Computed values

formula	space group	method	result
cubic cesium potassium titanium fluoride (Cs₂KTiF₆)	Fm3̄m	r2SCAN meta-GGA	near-Fermi-level density of states (DOS, window half-width ≈ 0.2 eV) 0.827 states/eV per atom; spin polarization near EF 100 %; largest local spin magnetic moment μ_spin 0.904 μB
trigonal ScNb₃C₂P₂	P3m1	HSE06 hybrid DFT	ΔHf -1.02 eV/atom